DFT results

Within r2SCAN, orthorhombic ScTiCuAl₄Si (Pmm2, no. 25) (spin-orbit: if heavy) is found to have a line resistivity at 8 nm linewidth and 300 K (square cross-section, r2SCAN with any spin-orbit coupling correction) of 21.5 μΩ-cm.
Within r2SCAN, Mg2ZrAlB8 (P6/mmm) is found to have a line resistivity at 8 nm linewidth and 300 K (square cross-section, r2SCAN with any spin-orbit coupling correction) of 13.2 μΩ-cm, a Drude relaxation time at room temperature (r2SCAN, with any spin-orbit correction) of 29.0 fs, an electrical resistivity due to phonon scattering at 77 K in the Ziman approximation, using r2SCAN with any correction for spin-orbit interaction of 0.17 μΩ-cm, a plasma frequency (r2SCAN, with any SOC correction) of 4.82 eV, a temperature coefficient of the phonon-limited resistivity at room temperature (r2SCAN, with any spin-orbit correction) of 0.621 % per K and a maximum-to-minimum directional resistivity ratio from r2SCAN with any spin-orbit coupling correction of 8.75.
TiCu3Si (P4/nmm) (spin-orbit: if heavy) was studied in r2SCAN, where its line resistivity at 8 nm linewidth and 300 K (square cross-section, r2SCAN with any spin-orbit coupling correction) equals 24.9 μΩ-cm.
Within r2SCAN, trigonal Zr₄CN₃ (P3m1, no. 156) (spin-orbit: if heavy) is found to have a line resistivity at 8 nm linewidth and 300 K (square cross-section, r2SCAN with any spin-orbit coupling correction) of 45.0 μΩ-cm.
Within r2SCAN, LiNiGa2 (Fm-3m) (spin-orbit: if heavy) is found to have a line resistivity at 8 nm linewidth and 300 K (square cross-section, r2SCAN with any spin-orbit coupling correction) of 17.1 μΩ-cm.
monoclinic Ba₃LaO₄ (C2/m, no. 12) was studied in r2SCAN, where its line resistivity at 8 nm linewidth and 300 K (square cross-section, r2SCAN with any spin-orbit coupling correction) equals 58.9 μΩ-cm, its Drude relaxation time at room temperature (r2SCAN, with any spin-orbit correction) equals 11.9 fs, its electrical resistivity due to phonon scattering at 77 K in the Ziman approximation, using r2SCAN with any correction for spin-orbit interaction equals 4.10 μΩ-cm, its plasma frequency (r2SCAN, with any SOC correction) equals 3.52 eV, its temperature coefficient of the phonon-limited resistivity at room temperature (r2SCAN, with any spin-orbit correction) equals 0.385 % per K and its resistivity anisotropy ρ_max/ρ_min equals 1.19.
Within r2SCAN, Zr3O2 (R-3c) is found to have a line resistivity at 8 nm linewidth and 300 K (square cross-section, r2SCAN with any spin-orbit coupling correction) of 104.6 μΩ-cm, a τ_Drude(300 K) of 27.6 fs, an electrical resistivity due to phonon scattering at 77 K in the Ziman approximation, using r2SCAN with any correction for spin-orbit interaction of 8.61 μΩ-cm, a r2SCAN plasma frequency of 1.61 eV, a temperature coefficient of the phonon-limited resistivity at room temperature (r2SCAN, with any spin-orbit correction) of 0.390 % per K and a maximum-to-minimum directional resistivity ratio from r2SCAN with any spin-orbit coupling correction of 1.38.
tetragonal Na₄Ag₂O (I4/mmm, no. 139) (spin-orbit: if heavy) was studied in r2SCAN, where its line resistivity at 8 nm linewidth and 300 K (square cross-section, r2SCAN with any spin-orbit coupling correction) equals 31.8 μΩ-cm.
Within r2SCAN, orthorhombic Y₃Ga₂Ge₂ (Immm, no. 71) (spin-orbit: if heavy) is found to have a line resistivity at 8 nm linewidth and 300 K (square cross-section, r2SCAN with any spin-orbit coupling correction) of 45.9 μΩ-cm.
hexagonal YCuSi (P6₃/mmc, no. 194) (spin-orbit: if heavy) was studied in r2SCAN, where its line resistivity at 8 nm linewidth and 300 K (square cross-section, r2SCAN with any spin-orbit coupling correction) equals 66.4 μΩ-cm.
Within r2SCAN, ScSe (P63/mmc) (spin-orbit: if heavy) is found to have a line resistivity at 8 nm linewidth and 300 K (square cross-section, r2SCAN with any spin-orbit coupling correction) of 77.3 μΩ-cm.
Ti2NiAl4Si (Pmmm) (spin-orbit: if heavy) was studied in r2SCAN, where its line resistivity at 8 nm linewidth and 300 K (square cross-section, r2SCAN with any spin-orbit coupling correction) equals 21.5 μΩ-cm.